Simulation summary

- hcp thallium metal, (112̄0)-oriented surface, thickness t = 10.3 Å: PET-MAD-S 1.6 (machine-learned potential) surface energy 0.37 J/m2; vs experiment: Tl (phase not stated): mean surface energy 0.56 J/m² (553 K)
- Si3C2Ge in C2221, (110) surface, 4.6 Å film: PET-OMAD-S (machine-learned potential) surface energy 1.33 J/m2
- cubic Co (cobalt metal) in Fd3̄m, (001)-oriented surface, thickness t = 7.5 Å: SevenNet-0 (machine-learned potential) surface energy 2.23 J/m2; vs experiment: Co (Fm-3m): mean surface energy 1.95 J/m² (solid-vapour, near melting point)
- monoclinic Si₅C₂Ge₃ in Cm, (010)-oriented surface, thickness t = 7.1 Å: r2SCAN (remark: doubtful: it includes the strain energy of another functional's geometry) surface energy 0.98 J/m2
- Pb5S4Te in R-3m, (11-20) surface, 8.6 Å film: r2SCAN (remark: doubtful: it includes the strain energy of another functional's geometry) surface energy 0.30 J/m2
- hafnon (hafnium orthosilicate), (110)-oriented surface, thickness t = 7.0 Å: MACE-MPA-0 (machine-learned potential) surface energy 1.23 J/m2
- CaF2-type nickel disilicide, (111)-oriented surface, thickness t = 12.4 Å: vdW-DF2 (remark: doubtful: it includes the strain energy of another functional's geometry) surface energy 0.68 J/m2
- orthorhombic Hg₃Se₂Te in Imm2, (010)-oriented surface, thickness t = 13.6 Å: Stillinger-Weber (force field) surface energy 0.51 J/m2
- tetragonal Ti-Au compound TiAu₄ in I4/m, (110)-oriented surface, thickness t = 13.6 Å: EAM (force field) surface energy 1.16 J/m2
- rhombohedral Hg₄ZnSeTe₄ in R3m, (112̄0)-oriented surface, thickness t = 6.7 Å: r2SCAN (remark: doubtful: it includes the strain energy of another functional's geometry) surface energy 0.18 J/m2
- tetragonal vanadium tantalum carbide (VTaC₂) in P4/mmm, (110)-oriented surface, thickness t = 4.4 Å: PET-OMat-S (machine-learned potential) surface energy 1.37 J/m2
- alpha-cristobalite-like carbon dioxide, (100)-oriented surface, thickness t = 6.0 Å: LDA surface energy -0.02 J/m2
- D019 Ti₃Ga, (0001)-oriented surface, thickness t = 6.9 Å: PBEsol surface energy 2.17 J/m2
- tetragonal Co-Ni-Cu compound CoNiCu in I4mm, (110)-oriented surface, thickness t = 8.8 Å: PET-OMat-S (machine-learned potential) surface energy 2.21 J/m2
- orthorhombic W-Mo compound WMo in Cmmm, (100)-oriented surface, thickness t = 9.5 Å: SevenNet-0 (machine-learned potential) surface energy 4.26 J/m2
- orthorhombic HfTiO₄ (hafnium titanate) in Pmn2₁, (100)-oriented surface, thickness t = 5.9 Å: PBEsol (remark: doubtful: it includes the strain energy of another functional's geometry) surface energy 0.40 J/m2
- orthorhombic La-Sn compound La₃Sn₇ in Cmmm, (100)-oriented surface, thickness t = 9.1 Å: PW91 (remark: doubtful: it includes the strain energy of another functional's geometry) surface energy 0.70 J/m2
- tetragonal cobalt nickel silicide (Co₂NiSi₆) in I4/mmm, (100)-oriented surface, thickness t = 7.6 Å: r2SCAN+rVV10 (remark: doubtful: it includes the strain energy of another functional's geometry) surface energy 2.09 J/m2
- ScHfCu2 in P4/mmm, (110) surface, 4.5 Å film: PET-OMat-S (machine-learned potential) surface energy 1.34 J/m2
- rhombohedral GaAl₄PSb₄ in R3m, (112̄0)-oriented surface, thickness t = 6.4 Å: PBE (remark: doubtful: it includes the strain energy of another functional's geometry) surface energy 0.57 J/m2
- tetragonal scandium cobalt silicide (ScCo₂Si₂) in I4/mmm, (100)-oriented surface, thickness t = 5.6 Å: PET-OMat-S (machine-learned potential) surface energy 2.26 J/m2
- wurtzite cadmium(II) sulfide, (112̄0)-oriented surface, thickness t = 6.3 Å: MACE-MPA-0 (machine-learned potential) surface energy 0.34 J/m2
- Li5Cl3Br2 in R-3m, (11-20) surface, 5.4 Å film: LDA surface energy 0.46 J/m2
- IrCuAl2 in P4/mmm, (110) surface, 12.6 Å film: PBE (remark: doubtful: it includes the strain energy of another functional's geometry) surface energy 1.48 J/m2